First-principles data

Q: What does r2SCAN+rVV10 give for InAl2As3 in No. 9?
A: The elastic constant C11 is 131 GPa, the elastic constant C12 is 45.9 GPa, the elastic constant C13 is 37.4 GPa, the elastic constant C22 is 131 GPa, the elastic constant C23 is 37.4 GPa and the elastic constant C33 is 139 GPa.

Task: estimate the r²SCAN result for TiWB4 in Immm.
Answer: elastic constant C44 223 GPa, elastic constant C55 224 GPa and elastic constant C66 263 GPa

Task: estimate the r²SCAN result for MgInAlS4 in No. 82.
Answer: elastic constant C11 54.4 GPa, elastic constant C12 26.3 GPa, elastic constant C13 34.2 GPa, elastic constant C33 52.0 GPa, elastic constant C44 30.7 GPa and elastic constant C66 25.1 GPa

Q: What does r2SCAN+rVV10 give for ScSe2S in Cmcm?
A: The elastic constant C11 is 166 GPa, the elastic constant C12 is 10.7 GPa, the elastic constant C13 is 99.4 GPa, the elastic constant C22 is 76.3 GPa, the elastic constant C23 is 10.6 GPa and the elastic constant C33 is 166 GPa.

Task: estimate the r²SCAN result for YRuSn in No. 129.
Answer: elastic constant C11 169 GPa, elastic constant C12 68.9 GPa, elastic constant C13 45.2 GPa, elastic constant C33 150 GPa, elastic constant C44 21.4 GPa and elastic constant C66 85.1 GPa

Task: estimate the r2SCAN+U result for BaTb2NiO5 in No. 71.
Answer: elastic constant C44 59.7 GPa, elastic constant C55 100 GPa and elastic constant C66 46.1 GPa

Q: What does r2SCAN+rVV10 give for Y2ScIn3Se6 in No. 12?
A: The elastic constant C44 is 27.0 GPa, the elastic constant C55 is 27.1 GPa, the elastic constant C66 is 29.1 GPa, the elastic constant C15 is -10.7 GPa, the elastic constant C25 is 10.9 GPa and the elastic constant C35 is 0.2 GPa.

Task: estimate the r²SCAN result for La2RhCu in No. 11.
Answer: elastic constant C44 8.0 GPa, elastic constant C55 12.8 GPa, elastic constant C66 23.9 GPa, elastic constant C15 -3.8 GPa, elastic constant C25 3.6 GPa and elastic constant C35 0.6 GPa